| Compound | Space group | System | Method | Remark | Result |
|---|---|---|---|---|---|
| Ta2Si | I4/mcm | Ti_Ta, substitution level 1/16 | HSE06 | - | density of states within about 0.4 eV of the Fermi level 0.420 states/eV per atom |
| Mg3PtAl3Ge2 | P-62m | - | r²SCAN | doubtful | density of states within about 0.4 eV of the Fermi level 0.226 states/eV per atom |
| MoP | P3m1 | Cu_Mo, substitution level 1/18 | PBEsol | - | density of states within about 0.4 eV of the Fermi level 0.382 states/eV per atom |
| Co7Mn2Nb3 | C2/m | Pt_Co (6-fold site), substitution level 1/21 | PBEsol | - | density of states within about 0.4 eV of the Fermi level 1.210 states/eV per atom; spin polarisation near the Fermi level 4.32 %; net spin moment of the cell 7.276 μB; largest spin moment on one atom 1.380 μB |
| Mo2Ti2C3 | R-3m | V_Ti^×, supercell size: 28 atoms | HSEsol | - | density of states within about 0.4 eV of the Fermi level 0.241 states/eV per atom |
| RuB2 | Pmmn | Y substituting for Ru, 1 in 8 | LDA | - | density of states within about 0.4 eV of the Fermi level 0.307 states/eV per atom |
| Au3BaGe | C2/m | As_Ge, substitution level 1/6 | PBEsol | - | density of states within about 0.4 eV of the Fermi level 0.380 states/eV per atom |
| In3Pd2 | P-3m1 | Pb_In (6-fold site), substitution level 1/18 | LDA | - | density of states within about 0.4 eV of the Fermi level 0.304 states/eV per atom |
| Ta3Hf2Si4 | P2_1/c | V_Si^× (next to 4 Hf, 1 Si and 4 Ta), supercell size: 36 atoms | PBEsol | - | density of states within about 0.4 eV of the Fermi level 0.318 states/eV per atom |
| VTeSe4 | C2/m | - | rVV10 | - | density of states within about 0.4 eV of the Fermi level 0.499 states/eV per atom; spin polarisation near the Fermi level 67.37 %; largest spin moment on one atom 1.331 μB |
| NiCo4WSi9 | R3m | V_Co^× (site 1 of 4), supercell size: 45 atoms | PBEsol | - | density of states within about 0.4 eV of the Fermi level 0.338 states/eV per atom |
| K2NiF4-type RuSr2O4 | - | P_Ru, substitution level 1/5 | LDA | doubtful: the average over energy may be far from the value at the Fermi level itself, and can even change the other way | density of states within about 0.4 eV of the Fermi level 0.384 states/eV per atom |